Crystal	Method	Remark	Φm,vac (separated metal slab) [eV]	W_sep (unrelaxed) [J m⁻²]
largely disordered LuPt on amorphous Al2O3	r2SCAN meta-GGA	a learned potential made the glass	3.128	3.444
HfZr on amorphous HfO2	r2SCAN meta-GGA	a learned potential made the glass	3.447	4.101
crystalline MoPt in contact with a-Al2O3	r2SCAN meta-GGA	a learned potential made the glass	4.823	2.296
W3Sn in contact with a-Al2O3	r2SCAN meta-GGA	a learned potential made the glass	4.472	0.614